Simulation summary

formula & method & spacing [Å] \\
\hline
RuAl (110) bonded to LiYF4 (101) (scheelite type) & r²SCAN+rVV10 & 1.91 \\
Cu(001) on GeO2(110) (rutile structure) & r²SCAN+rVV10 & 1.67 \\